DFT results

At the PET-MAD-S 1.6 (machine-learned potential) level, a neutral Al-on-Ru antisite defect (AlRu) in RuCu2Al6 in P-3m1, #164 (36-atom cell, μ_i = μ_i(pure element)) shows an energy of formation of 1.52 eV.
According to DFT-r2SCAN, a (10-10) slab of Cd5MgS5Se in P31m, #157 (slab thickness = 18.6 Å) has a CBM depth below vacuum of 4.22 eV.
According to PET-MAD-S 1.6 (machine-learned potential), RbLi2Au3 in P-3m1, #164 has an elastic-constant Debye temperature T_D of 148.3 K.
At the SevenNet-l3i5 (machine-learned potential) level, a (110) slab of B2 CoAl (slab thickness = 10.0 Å) shows a surface energy γ of 1.83 J/m².
At the HSE06@PBE level, a 2D sheet of InGaSe2 in P3m1, #156 (number of layers: 1) shows a calculated minimum vertical band gap of 2.428 eV.
At the DFT-PBE level, MoNbO4 in P-42_1m, #113 shows a density of electronic states g(E) within roughly 0.4 eV on either side of the Fermi level of 0.417 states/eV per atom.
At the PET-OMAD-S (machine-learned potential) level, NbRuAl2 in I-4m2, #119 shows a volume per atom of 15.0 A^3/atom.
At the DFT-PBEsol level, a (111) slab of fluorite-type SrCl2 in Fm-3m, #225 (slab thickness = 16.0 Å) shows a surface energy γ of 0.20 J/m².
According to HSEsol, a neutral Cd-on-Hg antisite defect (CdHg) in CdHgSSe in R3m, #160 (28-atom supercell) has a calculated widest DOS gap near the Fermi level E_F of 0.787 eV and a calculated HOMO-LUMO energy gap ΔE_HL of 0.787 eV.
At the DFT-PBEsol level, a (100) slab of D023 ZrAl3 in I4/mmm, #139 (slab thickness = 8.0 Å) shows a surface energy γ of 1.87 J/m².
At the DFT-PBEsol level, NaGa4 in I4/mmm, #139 shows a density of electronic states g(E) within roughly 0.4 eV on either side of the Fermi level of 0.232 states/eV per atom.
At the DFT-PBE level, a (110) slab of AlCu in P4/mmm, #123 (slab thickness = 5.9 Å) shows a work function of 4.32 eV.